Simulation summary

(110) NbRhAu surface (space group I4mm), t_film = 4.7 Å / MGGAC / calculated VBM–CBM gap 0.0 eV
(10-10) Hf3Ti3Ge2Si surface (space group P-62m), t_film = 18.1 Å / hybrid DFT (HSE06) / calculated VBM–CBM gap 0.0 eV
Li2MgIn (space group Fm-3m) / DFT (PBEsol) / calculated VBM–CBM gap 0.0 eV
TiTe (space group P-6m2) / DFT (r2SCAN) / calculated VBM–CBM gap 0.0 eV